Calculated properties

| Compound | Space group | Case | Method | Remark | Result |
|---|---|---|---|---|---|
| MnP-type nickel germanide | - | (100)-oriented surface, 10.6-Å-thick slab | GGA-PBEsol | - | density of states within about 0.2 eV of the Fermi level 0.441 states/eV per atom |
| Hf₂Ta₃Si₄ | P2₁/c | (100)-oriented surface, 12.8-Å-thick slab | HISS | doubtful: the average over energy may be far from the value at the Fermi level itself, and can even change the other way | density of states within about 0.2 eV of the Fermi level 0.303 states/eV per atom |
| AgInSn | F4̄3m | (110)-oriented surface, 11.7-Å-thick slab | WC | - | density of states within about 0.2 eV of the Fermi level 0.492 states/eV per atom |
| CaRh₂Si₂ | I4/mmm | (100)-oriented surface, 4.0-Å-thick slab | GGA-PBEsol | doubtful | density of states within about 0.2 eV of the Fermi level 0.567 states/eV per atom |
| Ba₆PtAs₂ | C2/m | - | GGA-PBEsol | - | density of states within about 0.2 eV of the Fermi level 0.657 states/eV per atom; shear modulus (Hill average) 5.44 GPa; Young's modulus (Hill average) 14.30 GPa; Poisson's ratio (Hill average) 0.314; longitudinal speed of sound in a polycrystal 2.112 km/s; transverse speed of sound in a polycrystal 1.100 km/s |
| SrAu2ZnSn | I-4m2 | (100) surface, 8.8 Å film | DFT-LDA | - | density of states within about 0.2 eV of the Fermi level 0.436 states/eV per atom |
| Ag₅Cu₄ | Fmmm | (010)-oriented surface, 8.1-Å-thick slab | GGA-PBEsol | - | density of states within about 0.2 eV of the Fermi level 0.340 states/eV per atom |
| Ti3MoC3N | R3m | (11-20) surface, 6.0 Å film | r²SCAN+SOC | - | density of states within about 0.2 eV of the Fermi level 0.503 states/eV per atom |